Crystal & System & Functional & Remark & Shortest adsorbate–surface Ti–O distance (Ti of the adsorbate, O of the surface) [Å] & Shortest adsorbate–surface Cl–Hf distance (Cl of the adsorbate, Hf of the surface) [Å] & Shortest adsorbate–surface Cl–H distance (Cl of the adsorbate, H of the surface) [Å] & Maximum relative elongation of the molecule's Ti–Cl bonds on adsorption [%] & Bader charge of the adsorbate [e] \\
\hline
a-HfO$_{2}$ with a surface OH coverage of 6.7 per nm² & TiCl4 adsorbed, 1.19 nm² surface unit cell & r2SCAN+rVV10 & includes a surface proton's move; one patch of a glass that a learned potential made; the adsorbed molecule has a nearly broken bond & 1.73 & 2.61 & 2.01 & 23 & -0.39 \\